tetragonal GeHfO₈Zr₂ in I-4, SL with (m, n) = (1, 1)
functional: LAK
optical absorption threshold at 10 per micron: 5.150 eV
R(589 nm): 13.47 %
refractive index at 589 nm: 2.160
absorption index k at 589 nm: 0.000
refractive index at 193 nm: 2.712
absorption index k at 193 nm: 0.865

monoclinic lanthanum sesquiselenide (La₂Se₃) in P2₁/m
functional: GW (G0W0 from r2SCAN)
optical absorption threshold at 10 per micron: 2.958 eV
R(589 nm): 26.50 %
refractive index at 589 nm: 3.120
absorption index k at 589 nm: 0.065
refractive index at 193 nm: 2.186
absorption index k at 193 nm: 2.239

monoclinic Pb₃Se₂SnTe₂ in Cm
functional: GGA-PBEsol
optical absorption threshold at 10 per micron: 0.971 eV
R(589 nm): 68.22 %
refractive index at 589 nm: 5.463
absorption index k at 589 nm: 5.195
refractive index at 193 nm: 1.284
absorption index k at 193 nm: 1.705

AgCuCdSnS4 in I-4
functional: r²SCAN
optical absorption threshold at 10 per micron: 1.551 eV
R(589 nm): 21.60 %
refractive index at 589 nm: 2.346
absorption index k at 589 nm: 0.880
refractive index at 193 nm: 2.287
absorption index k at 193 nm: 1.730